First-principles data

compound	space group	case	method	remark	result	experiment
cubic Bi1 Ir1 Sc1	F4̄3m, #216	(110) surface plane, t_film = 9.0 Å	LDA	-	specific surface energy 1.35 J m-2	-
rhombohedral Ag2 Cu4 Pt1	R3m, #160	-	HSE06	-	calculated band gap 0.00 eV	-
cubic Cr1 Pt7	Fm3̄m, #225	substitutional Fe on the Pt site (next to 12 Pt), doped with 3.57% iron	HSE06	doubtful: the cells may be in different spin or electronic states, so their differences needn't come from the stated change	spin polarization ratio near the Fermi energy 0.55 %; total magnetization of the cell 29.07 μB	-
tetragonal Fe2 Ni1 Pd1	I4/mmm, #139	-	PBEsol+DMFT	-	maximum dynamically screened moment of a d shell in the paramagnetic state 2.432 μB; largest equal-time local magnetic moment of any d shell 2.699 μB	-
TiIrCoGe	I-4m2	(100) surface, 9.6 Å film	r2SCAN	-	workfunction 4.18 eV	-
monoclinic O4 Ta1 Ti1	P2/c, #13	-	PBEsol+U	-	electronic density of states near the Fermi level (within about 0.4 eV) 0.226 states/eV per atom; spin polarization ratio near the Fermi energy 99.43 %; maximum spin magnetic moment on a single atom 0.835 μB	-
orthorhombic Co4 Ni1 Pt3	Immm, #71	(010) surface plane, t_film = 7.5 Å	r2SCAN	-	workfunction 4.86 eV	-
Cu2ZrS3	P21/m	sheet, 1 layer	LDA	doubtful: it includes the strain energy of another functional's geometry	formation energy from the elements -0.91 eV atom⁻¹	-
stannite Cu2HgGeS4	I-42m	-	PBEsol0+SOC	-	calculated max. energy gap near EF 1.878 eV; calculated energy gap between occupied and unoccupied states 1.878 eV	Cu2HgGeS4 (high-temperature orthorhombic, Pmn21): band gap = 1.6 eV
hexagonal Cd2 Hg1 S3	P6₃mc, #186	substitutional Ga on the Cd site (site 2 of 2), substituted fraction x = 1/12	HLE17	-	calculated max. energy gap near EF 1.149 eV; calculated energy gap between occupied and unoccupied states 0.000 eV	-
tetragonal In1 Ti8	I4/mmm, #139	(100) surface plane, t_film = 13.3 Å	PBEsol	-	specific surface energy 2.30 J m-2	-
trigonal Pt3 Se6 Te2 V1	P3̄m1, #164	-	r²SCAN+rVV10	-	unit cell dimension a 3.785 angstrom; lattice parameter c 21.21 angstrom	-
orthorhombic Co2 Ni1 Si2 Ti1	Pmn2₁, #31	-	r2SCAN	-	electronic density of states near the Fermi level (within about 0.4 eV) 0.714 states/eV per atom	-
tetragonal ordered Cd₀.₅Zn₀.₅Si₀.₅Ge₀.₅As₂	I4̄, #82	substitutional Bi on the Ge site, substituted fraction x = 1/5	MVS	-	calculated max. energy gap near EF 0.955 eV; calculated energy gap between occupied and unoccupied states 0.000 eV	-
orthorhombic Al1 Ta3	Cmcm, #63	(001) surface plane, t_film = 9.3 Å	v2-sregTM	-	workfunction 4.92 eV	-
Rb2PtH6	Fm-3m	neutral Rb vacancy, 36-atom cell	r2SCAN	-	total magnetization of the cell 1 μB; maximum spin magnetic moment on a single atom 0.025 μB	-
tetragonal ordered CaZn₂Ge₀.₅Si₁.₅	P4̄m2, #115	neutral Zn-site vacancy (site 1 of 3), 30-atom cell, μi = μi(pure element)	PET-OMat-S (machine-learned potential)	-	formation enthalpy 0.98 eV	-
TaNbNi	Fmmm	-	r2SCAN	-	electronic density of states near the Fermi level (within about 0.2 eV) 0.988 states/eV per atom	-
tetragonal Ir3 Ru1	I4/mmm, #139	substitutional Co on the Ru site, substituted fraction x = 1/8	PBEsol	-	electronic density of states near the Fermi level (within about 0.4 eV) 0.896 states/eV per atom; spin polarization ratio near the Fermi energy -1.93 %; maximum spin magnetic moment on a single atom 1.330 μB	-
Ag3CuAl3	I4mm	(110) surface, 8.4 Å film	vdW-DF-cx	doubtful: it includes the strain energy of another functional's geometry	specific surface energy 1.25 J m-2	-
LaRhPtAl2	P4/nmm	-	vdW-DF3-opt1	-	electronic density of states near the Fermi level (within about 0.2 eV) 0.565 states/eV per atom	-
trigonal Al3 Rh2	P3̄m1, #164	-	PBEsol	-	electronic density of states near the Fermi level (within about 0.2 eV) 0.574 states/eV per atom	-
cubic La1 Sc1 Zn4	F4̄3m, #216	neutral Zn-site vacancy, 24-atom supercell	r²SCAN+SOC	-	electronic density of states near the Fermi level (within about 0.4 eV) 0.642 states/eV per atom	-
Ti2VCN2	I4/mmm	-	SevenNet-0 (machine-learned potential)	-	Hill-averaged shear modulus GH 107.0 GPa; Young's modulus (Voigt–Reuss–Hill average) 285.8 GPa; elastic modulus C11 427.7 GPa; elastic modulus C12 263.2 GPa; elastic modulus C13 172.5 GPa; elastic modulus C33 526.1 GPa	-
2H-MoS₂	P6₃/mmc, #194	substitutional Hf on the Mo site, doped with 25% hafnium	PBEsol+DMFT	-	maximum dynamically screened moment of a d shell in the paramagnetic state 0.037 μB; largest equal-time local magnetic moment of any d shell 1.737 μB	-
cubic Ra1 Te1	Fm3̄m, #225	(110) surface plane, t_film = 12.6 Å	PBEsol	-	E_vac − E_CBM 2.52 eV	-
TiMo2	I4/mmm	(110) surface, 4.4 Å film	r²SCAN+SOC	-	electronic density of states near the Fermi level (within about 0.2 eV) 1.501 states/eV per atom	-
trigonal Ni2 P2 Sc1	P3̄m1, #164	-	r²SCAN+SOC	-	electronic density of states near the Fermi level (within about 0.4 eV) 0.691 states/eV per atom	-
Y2Ni3	Cmce	(110) surface, 6.6 Å film	LDA	doubtful: it includes the strain energy of another functional's geometry	specific surface energy 1.81 J m-2	-
rhombohedral Be1 S2 Se2 Zn3	R3m, #160	-	PBEsol	-	calculated band gap 1.77 eV	-
cubic Ir1 Mn2 Si1	F4̄3m, #216	-	PBEsol	-	electronic density of states near the Fermi level (within about 0.2 eV) 0.684 states/eV per atom; avg. Fermi velocity vF 2.149 10⁵ m/s; spin polarization ratio near the Fermi energy 96.76 %; Hill-averaged shear modulus GH 110.4 GPa; Young's modulus (Voigt–Reuss–Hill average) 290.7 GPa; elastic modulus C11 362.9 GPa	-
rhombohedral Au1 Cu2 Sn4	R3̄m, #166	-	PET-OMat-S (machine-learned potential)	-	Hill-averaged shear modulus GH 20.37 GPa; Young's modulus (Voigt–Reuss–Hill average) 55.62 GPa; elastic modulus C11 94.59 GPa; elastic modulus C12 64.02 GPa; elastic modulus C13 48.18 GPa; elastic modulus C33 110.1 GPa	-